RhTi2 (space group I4/mmm, #139), biaxially strained by -1.2% in the (001) plane | SG4 (remark: without LO-TO splitting) | highest zone-center phonon frequency 352 cm⁻¹
PdMo (space group Pmma, #51) | PBEsol+DMFT | largest lasting moment of a d shell in the paramagnet 0.144 μB | largest instantaneous moment of a d shell 1.794 μB | mass enhancement of the quasiparticles 1.139
Si (space group Ia-3, #206), uniaxially strained by +3% along [001] | GFN1-xTB (tight binding) (remark: without LO-TO splitting) | highest zone-center phonon frequency 374 cm⁻¹ [expt.: unstrained Si (Fd-3m): highest zone-centre phonon = 520 cm⁻¹ (Raman scattering)]
Rh2ZnB2 (space group I4/mmm) | DFT-HSE06 | bulk modulus 210 GPa